compound; symmetry; theory; result
Bi3TeBr7; P-3m1; HSE06+D3; net magnetization 0.0 μB per atom
IrSb; P63/mmc; r2SCAN; "ρ 13.34 g/cc; decomposition energy (negative if stable) 95 meV per atom; cohesive energy per atom 5.07 eV atom⁻¹; density of states at the Fermi energy 0.45 per eV per atom"
Ba3SbF4; P4/mmm; r2SCAN+rVV10; "ρ 5.22 g/cc; decomposition energy (negative if stable) 22 meV per atom; cohesive energy per atom 5.08 eV atom⁻¹; density of states at the Fermi energy 0.13 per eV per atom"
K2Na2PtH6; R-3m; r2SCAN; "highest Γ-point phonon frequency without LO–TO splitting 2063 1/cm; lowest optic-mode frequency ω_opt,min 80 1/cm; ν(H) for oscillation in unison with its own images 1263 1/cm"
Li2CaSn2; I4/mmm; PBE; enthalpy of formation -0.4 eV atom⁻¹
MgInF3; Pm-3m; r2SCAN; volume per atom 14 Å^3/atom
Sr2Mg2Zn; Immm; r2SCAN; "ρ 2.99 g/cc; decomposition energy (negative if stable) 86 meV per atom; cohesive energy per atom 1.76 eV atom⁻¹; density of states at the Fermi energy 0.73 per eV per atom"
MnZn2P2; P-3m1; HSE06; calculated Eg^dir 1.80 eV